DFT results

* clean Ge(001)-2×1, reaction PH3(g) → PH2* + H* (dissociative adsorption; PH2 goes to the Ge atom and H to the P atom) at the two atoms of one dimer (bare Ge and bare P), 2.56 nm² cell: transition-state theory on r2SCAN+rVV10 (remark: this method missed its lab check on barriers; the adsorbed state is at another site) log10(k/s⁻¹) from the adsorbed state at 300 °C 4.2, log10(k/s⁻¹) from the adsorbed state at 400 °C 5.4, log10(k/s⁻¹) from the adsorbed state at 500 °C 6.3
* AlN(10-10), with one NH2 on each top Al and one H on each top N, reaction N-AlEt2* + NH3 → N-AlEt(NH2)* + C2H6 (co-reactant's ligand exchange; following N-H* + AlEt3 → N-AlEt2* + C2H6; the grafted Al is bonded to one N and one NH2 of the surface), 0.93 nm² cell: transition-state theory on r2SCAN+rVV10 (remark: this method missed its lab check on barriers; a higher saddle may lie on the way) log10(k/s⁻¹) from the adsorbed state at 300 °C 0.8, log10(k/s⁻¹) from the adsorbed state at 400 °C 2.5
* non-crystalline Ta₂O₅ with 4.7 surface OH per nm², reaction O-H* + AlMe3 → O-AlMe2* + CH4 (first ligand exchange), 1.27 nm² simulation cell: transition-state theory on r2SCAN+rVV10 (remark: this method missed its lab check on barriers; one patch of a glass that a learned potential made) log10(k/s⁻¹) from the adsorbed state at 100 °C 10.1, log10(k/s⁻¹) from the adsorbed state at 200 °C 10.6, log10(k/s⁻¹) from the adsorbed state at 300 °C 10.9, log10(k/s⁻¹) from the adsorbed state at 400 °C 11.0
* bare Si(001)-2×1 capped with three atomic layers of Ge, reaction PH3(g) → PH2* + H* (dissociative adsorption) at the two atoms of one dimer (bare Ge and bare Ge), 2.36 nm² simulation cell: transition-state theory on r2SCAN+rVV10 (remark: this method missed its lab check on barriers) log10(k/s⁻¹) from the adsorbed state at 800 °C 8.3, log10(k/s⁻¹) from the adsorbed state at 1000 °C 8.9
* H-terminated Si(001)-(2×1) with rebonded SB steps, reaction H* + H* → H2(g) (recombinative desorption) at two neighbouring rebonded atoms at a step's foot (Si-H and Si-H), 4.73 nm² simulation cell: transition-state theory on r2SCAN+rVV10 (remark: this method missed its lab check on barriers) log10 of the rate constant in s⁻¹ at 400 °C -3.1, log10 of the rate constant in s⁻¹ at 600 °C 0.9, log10 of the rate constant in s⁻¹ at 800 °C 3.4, log10 of the rate constant in s⁻¹ at 1000 °C 5.1
* α-cristobalite SiO2(101) with 4.9 single silanols per nm², reaction O-SiCl3* + H2O + H2O → O-SiCl2(OH)* + HCl + H2O (co-reactant's ligand exchange; following O-H* + SiCl4 → O-SiCl3* + HCl; the grafted Si is bonded to one O of the surface), 1.63 nm² cell: transition-state theory on HSE06-D3(BJ)//r2SCAN+rVV10 (remark: r2SCAN+rVV10 missed its lab check on barriers; a higher saddle may lie on the way; the products lie above the transition state) log10(k/s⁻¹) from the adsorbed state at 100 °C 3.8, log10(k/s⁻¹) from the adsorbed state at 200 °C 5.4, log10(k/s⁻¹) from the adsorbed state at 300 °C 6.5, log10(k/s⁻¹) from the adsorbed state at 400 °C 7.2
* H/Ge(111) at a coverage of one H on every top-layer Ge atom, etch step (*Ge)2GeF2 + HF(g) + NH3(g) → (*Ge)GeF3 + *GeH + NH3(g) (HF breaking the Ge-Ge back bond, with NH3 as the proton's relay; once the site has reacted with 1 HF), lateral cell size: 1.25 nm²: transition-state theory on RPBE//r2SCAN+rVV10 (remark: r2SCAN+rVV10 missed its lab check on barriers) log10(k/s⁻¹) for barrier crossing from the adsorbed state at 25 °C -16.6, log10(k/s⁻¹) for barrier crossing from the adsorbed state at 250 °C -4.5, log10(k/s⁻¹) for barrier crossing from the adsorbed state at 600 °C 2.0
* Ta(110) with 3.3×10¹⁴ cm⁻² Cl adsorbed on the terrace, etch step *TaCl3 + *Cl → TaCl4(g) (the Ta is an adatom, and takes Cl from the terrace), in-plane supercell area: 1.23 nm2: transition-state theory on r2SCAN+rVV10 (remark: not checked against measurements; a structure isn't fully relaxed; its electronic state is in doubt; the products lie above the transition state) log10 of the rate constant for crossing the barrier (in s⁻¹) at 25 °C -2.8, log10 of the rate constant for crossing the barrier (in s⁻¹) at 250 °C 4.0, log10 of the rate constant for crossing the barrier (in s⁻¹) at 600 °C 7.7